| crystal | system | theory | remark | result |
|---|---|---|---|---|
| rutile-type TiO2 with 1 substitutional Pb on the Ti sublattice and 2 interstitial H per 8-formula-unit cell | lowest-energy arrangement identified, zero stress, space group Cm (No. 8) | DD-PBE0 on r²SCAN+rVV10 geometries | not checked against measurements | calculated energy gap 2.97 eV |
| wurtzite Al0.67Sc0.33N with Gd on 8.33% of the cation sites | stress-free, one quasi-random Al28Sc16Gd4N48 cell | HSE06 on r²SCAN+rVV10 geometries | this method missed its lab check; 4f levels left out | calculated energy gap (counting any defect levels) 4.22 eV |
| La-doped tetragonal (P42/nmc) Hf0.5Zr0.5O2 with La on 6.25% of cation sites and compensating vacancies on 1.56% of O sites | polar-phase (111) in-plane lattice, ε_∥ = +2%, this phase in its lowest-energy epitaxial orientation, single quasirandom Hf15Zr15La2O63 supercell | HSE06 on r²SCAN+rVV10 geometries | not checked against measurements; the tetragonal cell is distorted, and is tetragonal only on average | calculated energy gap (counting any defect levels) 5.29 eV |
| polar orthorhombic (Pca21) Hf0.5Zr0.5O2 with Al on 6.25% of the cation sites and compensating vacancies on 1.56% of the O sites | (111) film at +1% biaxial strain, one quasi-random Hf15Zr15Al2O63 cell, uniform polarization reversal with the polar and spacer layers swapping roles | HSE06 on r²SCAN+rVV10 geometries | the band's highest image may be no saddle; another path to the same state is lower | calculated energy gap (at the transition state) 5.15 eV |